Ag3Sb (Pmmn) was studied in PBEsol+D3, where its mean density of states in a window of roughly ±0.2 eV centred on E_F equals 0.252 states/eV per atom.
Within DFT-PBEsol, a (110)-oriented ordered W₀.₅Mo₀.₅Ge₂ surface (Cmme, #67) (8.1 Å thick film) is found to have a mean density of states in a window of roughly ±0.2 eV centred on E_F of 0.517 states/eV per atom.